Simulation summary

SiC [P63mc], C vacancy at the Si core of the basal 30° Shockley partial, 4H polytype, Burgers vector 1/3⟨1-100⟩, line along ⟨11-20⟩, glide plane (0001), core structure: glide set, with its core atoms paired along the line, one defect per 12.3 Å of line by DFT-r2SCAN -> distance of its best site from the core's centre (charge 0) 1.6 Å, excess Voronoi volume of its best site in the clean core (charge 0) -2.2 %
gaseous MoOClBr, name: bromochlorooxomolybdenum by ωB97M-V//ωB97X-D3(BJ) -> change in the cation's energy on relaxing from the neutral's geometry -0.31 eV, change in the anion's energy on relaxing from the neutral's geometry -0.11 eV
one Rh atom on free-standing pristine monolayer InSe by r2SCAN+rVV10 (remark: not checked against measurements; a trap on the path costs more to leave) -> barrier to pass through the sheet from where it lands 0.45 eV
bare (110)-oriented molybdenum surface, C atom (in C2H5S; bonded to 3 H and C) of the adsorbed product of the step EtSH → SEt* + H* (EtSH dissociates at a bond to H), coverage 0.89 per nm² by PBEsol ΔSCF on r2SCAN+rVV10 geometries (remark: not checked against measurements; the product may have lower forms) -> core-level C 1s binding-energy shift (relative to C bonded to 3 H and C in gaseous EtSH, after adding the adsorbate-free surface's work function) -1.08 eV
gaseous TiClBr2, name: dibromochlorotitanium by ωB97M-V//ωB97X-D3(BJ) (remark: not checked against measurements) -> vertical electron affinity 1.91 eV, adiabatic electron affinity 2.37 eV, anion vertical detachment energy 2.79 eV
gaseous InH2(OMe), name: dihydrido(methoxo)indium by B2GP-PLYP-D3(BJ)//ωB97X-D3(BJ) (remark: not checked against measurements) -> vertical ionization energy 9.66 eV, adiabatic ionization energy 8.82 eV, vertical electron affinity 0.07 eV, adiabatic electron affinity 0.62 eV, anion vertical detachment energy 1.47 eV
clean TiN(100) surface, C atom (in C8H10O2Ru; bonded to 2 H, C and Ru; one of 2 alike) of the adsorbed product of the step Ru(dmbd)(CO)3 → Ru(dmbd)(CO)2* + CO* (dmbd = 2,3-dimethylbutadiene), coverage 0.86 per nm² by RPBE ΔSCF on r2SCAN+rVV10 geometries (remark: its lab check passed, but had no case like this; the product may have lower forms; the hole is probably overscreened in this small cell; a charge-transfer final state, so the main line may lie higher) -> core-level C 1s binding energy (from the Fermi level, calibrated to one measured line) 283.94 eV
Rh2Si [Pnma] by DFT-PBEsol (remark: not checked against measurements) -> ballistic conductance per area (across the (001) plane) 0.586 ×10¹⁵ S/m², ballistic conductance per area (across the (100) plane) 0.578 ×10¹⁵ S/m², ballistic conductance per area (across the (010) plane) 0.521 ×10¹⁵ S/m², ballistic conductance per area (across the (110) plane) 0.535 ×10¹⁵ S/m², ballistic conductance per area (across the (101) plane) 0.593 ×10¹⁵ S/m², ballistic conductance per area (across the (011) plane) 0.558 ×10¹⁵ S/m²